At the HSE06 level, Pb2CdSe2Te [P-3m1] shows a calculated largest spacing between adjacent energy levels near the Fermi level of 0.949 eV and a calculated electronic gap between occupied and empty levels of 0.949 eV.
As measured, FeSi2 (Cmce) has a band gap of 0.89 eV (β, direct, optical absorption). At the TASK level, β-FeSi$_2$ shows a calculated largest spacing between adjacent energy levels near the Fermi level of 1.138 eV and a calculated electronic gap between occupied and empty levels of 1.138 eV.
At the r2SCAN+rVV10 level, the (0001) surface of Fe6ZrGe4 [R-3m] (19.7 Å film) (remark: not the ground state) shows a magnetization M of 1.49 μB/atom.
According to PBEsol, the (100) surface plane of orthorhombic La1 Mn2 N1 Si1 [Cmcm, orthorhombic] (slab thickness = 5.7 Å) (remark: not the ground state) has a surface formation energy of 1.99 J/m^2.
At the r2SCAN level, MnPt4Zn3 [Pmmm] shows a DOS within ~0.4 eV of E$_F$ of 0.231 states/eV per atom, a spin polarization near the Fermi level of -6.31 %, a Hill shear modulus of 74.03 GPa, a VRH Young's modulus of 196.8 GPa, a largest local spin magnetic moment μ$_{spin}$ of 4.177 μ_B and a Poisson's ratio ν$_H$ in the Hill approximation of 0.329.
According to HSE06, the (001) surface plane of monoclinic Nb$_2$Ni$_7$ intermetallic [C2/m, monoclinic] (slab thickness = 11.7 Å) has a calculated energy band gap of 0.00 eV.
At the PBEsol level, triclinic lanthanum yttrium aluminum oxide (La$_4$Y$_3$AlO$_{12}$) [P$\bar{1}$, triclinic] (remark: doubtful) shows an electron band mass of 2.56 m_0.
According to r2SCAN+rVV10, W on the Ti site (site 2 of 2) in orthorhombic titanium chromium nitride (Ti$_3$CrN$_4$) [Pmmm, orthorhombic] (1 of 12 replaced) has a DOS within ~0.4 eV of E$_F$ of 0.399 states/eV per atom, a spin polarization near the Fermi level of 8.25 % and a largest local spin magnetic moment μ$_{spin}$ of 2.397 μ_B.
At the PBEsol level, P on the C site in tetragonal tantalum carbide (TaC) [I4/mmm, tetragonal] (-1.6% (001) epitaxial strain, dopant fraction 1/16) shows a cell parameter a of 3.092 Å, a c-axis lattice parameter of 4.520 Å, a mean dopant–neighbour distance over the 6 closest atoms of 2.369 Å and a ΔV$_{atom}$/V$_{atom}$ of 1.283 %.
At the BEEF-vdW level, a neutral vacancy on the Mg sublattice in rhombohedral Mg$_2$CoZn$_3$ intermetallic [R$\bar{3}$m, rhombohedral] (24-atom supercell, elemental reference states) shows a formation energy E$_f$ of 1.57 eV.
According to r2SCAN, Pd on the Pt site in tetragonal ZrPtIn$_5$ intermetallic [P4/mmm, tetragonal] (1 of 4 replaced) has a substitution energy E$_{sub}$ of 0.17 eV.
According to r2SCAN+rVV10, NiSe6F2 [C2/m] (remark: doubtful) has an electron band mass of 1.22 m_0.
At the r2SCAN level, B substituting for Cu in chalcopyrite CuGaS2 [I-42d] (1 in 8) shows a cell parameter a of 5.369 Å, a c-axis lattice parameter of 10.21 Å, a mean dopant–neighbour distance over the 4 closest atoms of 1.946 Å and a ΔV$_{atom}$/V$_{atom}$ of -1.015 %.
At the PET-MAD-S 1.6 (machine-learned potential) level, trigonal radium gallium arsenide (RaGaAs) [P3m1, trigonal] shows a K$_0$ of 39 GPa.
According to HSE06, a neutral vacancy on the P sublattice (site 3 of 4) in trigonal Al3 As2 In3 P4 [P3m1, trigonal] (36-atom supercell) (remark: doubtful) has a net spin magnetic moment per cell of 1 μ_B.
At the r2SCAN+D3(BJ) level, O on the N site (next to 1 Li, 1 Nb and 4 Sc) in orthorhombic lithium scandium niobium nitride (LiSc$_2$NbN$_4$) [Fmm2, orthorhombic] (1 of 16 replaced) shows a substitution energy E$_{sub}$ of -2.74 eV.
According to vdW-DF2, Sn on the Fe site in L12 Fe$_3$Pt [Pm$\bar{3}$m, cubic] (1 of 24 replaced) (remark: doubtful: it includes the strain energy of another functional's geometry) has a substitution energy E$_{sub}$ of 0.53 eV.
At the AM05 level, tetragonal cesium palladium hydride (Cs$_2$PdH$_4$) [I4/mmm, tetragonal] shows a mean atomic volume of 24.9 Å³/atom.
According to r2SCAN, a neutral vacancy on the N sublattice in tetragonal Ge1 Mn6 N2 Zn1 [P4/mmm, tetragonal] (40-atom supercell) has a DOS within ~0.4 eV of E$_F$ of 0.509 states/eV per atom, a spin polarization near the Fermi level of -42.10 %, a net spin magnetic moment per cell of 83.39 μ_B and a largest local spin magnetic moment μ$_{spin}$ of 3.453 μ_B.
At the PBEsol level, a (110) film of iron germanide (Fe$_2$Ge) (film thickness ~11 Å) shows a magnetization M of 1.51 μB/atom.
According to MS-PBEl, a neutral Pt vacancy (site 1 of 5) in La2Pt8P [Cm] (33-atom cell, from the pure elements) (remark: doubtful: it includes the strain energy of another functional's geometry) has a formation energy E$_f$ of 1.52 eV.
According to r2SCAN, the (100) surface plane of orthorhombic rubidium platinum arsenide (Rb$_2$PtAs$_2$) [Cmcm, orthorhombic] (slab thickness = 6.6 Å) has a VBM depth below vacuum of 1.51 eV.
At the MS-PBEl level, HfTi2C2N [I4mm] (remark: doubtful: it includes the strain energy of another functional's geometry) shows a formation energy from the elements of -1.17 eV/atom.
According to PBEsol, the (100) surface of MgZn2S3 [Cmc21] (5.8 Å film) has a surface formation energy of 0.50 J/m^2.
At the optB88-vdW level, a neutral N vacancy in ZnPbTi4N2 [P-6m2] (32-atom cell, from the pure elements) (remark: doubtful: it includes the strain energy of another functional's geometry) shows a formation energy E$_f$ of 4.82 eV.
At the HSE06 level, the (11-20) surface of K2Na2HgAs2 [R-3m] (8.0 Å film) shows an EA of 2.46 eV.
At the HSE06 level, the (110) surface of TaWGe2Si2 [P4/mmm] (11.6 Å film) shows a calculated energy band gap of 0.00 eV.
According to r2SCAN, the (001) surface plane of tetragonal V$_3$Cu$_2$ intermetallic [I4/mmm, tetragonal] (slab thickness = 6.9 Å) has a calculated energy band gap of 0.00 eV.
According to HSE06, the (11$\bar{2}$0) surface plane of hexagonal C2 S1 V4 Zn1 [P$\bar{6}$m2, hexagonal] (slab thickness = 4.5 Å) has a calculated energy band gap of 0.00 eV.
According to vdW-DF3-opt2, a neutral native Rh interstitial in trigonal strontium rhodium phosphide (SrRh$_2$P$_2$) [P3$_2$21, trigonal] (30-atom supercell) has a calculated electronic gap between occupied and empty levels of 0.000 eV.
According to BEEF-vdW, the (10$\bar{1}$0) surface plane of hexagonal BaRh$_2$In intermetallic [P6$_3$/mmc, hexagonal] (slab thickness = 8.0 Å) (remark: doubtful: it includes the strain energy of another functional's geometry) has a surface formation energy of 1.14 J/m^2.
At the optB88-vdW level, N on the S site (site 6 of 6) in trigonal Nb1 S3 Se1 Sn1 [P3m1, trigonal] (1 of 18 replaced) shows a DOS within ~0.4 eV of E$_F$ of 0.357 states/eV per atom.